DFT results

r²SCAN predicts that Sr2Ca2MnTiGe2O12 (P1) has a maximum local magnetic moment of 2.44 μB and a magnetic energy difference ΔE = E_other − E_FM (lowest-energy other order) of -11 meV per magnetic atom.